Computed values

formula & space group & system & functional & tensile surface stress averaged over directions [N/m] \\
\hline
CeYbS$_{3}$ (cerium ytterbium sulfide) & Cmcm & (011) surface plane, top layer S, then S, S and Ce$_{2}$Yb$_{2}$ & DFT-r2SCAN & 1.2 \\
YHf$_{2}$N$_{3}$ (yttrium hafnium nitride) & P$\bar{3}$m1 & (0001) surface plane, top layer a half-occupied layer of Y, then N & DFT-r2SCAN & 2.6 \\
intermetallic FePt$_{4}$(121) surface & I4/m & top layer FePt$_{4}$, then FePt$_{4}$ & DFT-r2SCAN & 4.2 \\
MgB$_{9}$N(01$\bar{1}$2) surface & R$\bar{3}$m & top layer 4 B, then 2 B & DFT-r2SCAN & 0.7 \\
BaCu2Ga & R-3m & (10-14) surface, ending in Cu over BaGa & DFT-r2SCAN & 0.5 \\
intermetallic RhGa$_{3}$(111) surface & Cmcm & top layer Ga, then Ga and Ga & DFT-r2SCAN & 1.0 \\
Sc4SbTe4 & C2/m & (001) surface, ending in Te over Sc, Te and Sc & r2SCAN+rVV10 & 0.3 \\
SrP3 & C2/m & (001) surface, ending in Sr over 3 P & DFT-r2SCAN & -0.4 \\
CaBe13 & Fm-3c & (100) surface, ending in half a plane of Ca over 2 Be & DFT-r2SCAN & 1.0 \\
BiGaAl2O6 & C2/c & (110) surface, ending in O over Bi & DFT-r2SCAN & 3.9 \\
C54 RuAl$_{2}$(010) surface & - & top layer Al, then Ru & DFT-r2SCAN & 1.8 \\
Ag$_{2}$RuO$_{2}$F$_{4}$(110) surface & C2/m & top layer F, then Ag & r2SCAN+rVV10 & -0.4 \\
SrZnCr(PO$_{4}$)$_{2}$($\bar{1}$11) surface & P$\bar{1}$ & top layer Zn (out of ZnO), then O (out of ZnO) and O & r2SCAN+U & 0.2 \\
Ruddlesden–Popper NaLaTiO$_{4}$(001) surface & - & top layer Na, then O & DFT-r2SCAN & 0.5 \\
perovskite MnVO3 & Pnma & (120) surface, ending in O (out of MnO2) over O, MnO (out of MnO2) and 2 V & DFT-r2SCAN & 0.2 \\
monoclinic KZnBH4Cl2(100) slab & #11 & outermost layer a half layer of K, subsurface H and Cl & DFT-r2SCAN & -0.1 \\